Computed values

We ran r2SCAN0 on tetragonal BaSrTe2 (space group P4/mmm, No. 123) (remark: doubtful: it includes the strain energy of another functional's geometry) and found that its energy relative to the composition-weighted average of BaTe and SrTe in their Fm-3m forms is 25.32 meV atom⁻¹.